DFT results

Q: What does r2SCAN give for Hf5C4N (space group No. 166)?
A: The energy of formation is -1.29 eV/atom.

Q: What does r²SCAN+rVV10 give for Zn4CdSe5 (space group No. 119)?
A: The energy of formation is -0.80 eV/atom.

Q: What does Meep, on r²SCAN give for RuMn2V3 (space group No. 123) (gap: HSE06, wavelength: 365, period: 100, width: 30, height: 150)?
A: The wire-grid extinction ratio at 365 nm is 43.1 dB and the wire-grid transmittance at 365 nm is 67 %.

Q: What does r²SCAN, for the best-conducting or the mean polarisation give for Nb3Ba2KO9 (space group No. 164)?
A: The energy of the lowest plasmon for the best-conducting or the mean polarisation is 1.94 eV.

Q: What does r²SCAN+rVV10 give for Bi3Sb2Te2 (space group C2/m)?
A: The plasma frequency along a is 3.24 eV, the plasma frequency along b is 2.40 eV, the plasma frequency along c is 4.21 eV and the highest plasma frequency of any direction is 4.77 eV.

Q: What does Boltzmann equation in PBEsol give for Ca4Bi2O9 (space group P-3c1) (temperature: 300, grain: 20)?
A: The mean lattice thermal conductivity at 300 K by the Boltzmann equation in PBEsol is 5.43 W/(m K), the lattice thermal conductivity in its worst direction at 300 K by the Boltzmann equation in PBEsol is 4.90 W/(m K), the ratio of the best direction's lattice thermal conductivity to the worst's at 300 K by the Boltzmann equation in PBEsol is 1.16, the mean width of the phonons, as a share of their frequency, at 300 K by the Boltzmann equation in PBEsol is 1.93 %, the share of the lattice thermal conductivity that is tunnelling between modes at 300 K by the Boltzmann equation in PBEsol is 7.29 % and the mean lattice thermal conductivity in grains of 20 nm at 300 K by the Boltzmann equation in PBEsol is 1.91 W/(m K).

When VYO4 (I41/amd) is measured, the band gap is 3.7 eV (host lattice of activated phosphor) and the density is 4.25 g/cm³ (zircon type, synthetic).
Q: What does PBE0 give for zircon-type VYO4?
A: The calculated least direct gap is 5.36 eV, the density is 4.26 g/cm³ and the energy above competing phases is -204 meV/atom.

Task: estimate the r2SCAN result for the (0001) facet of CoFe6Ge (space group No. 166).
Answer: surface energy 2.00 J/m2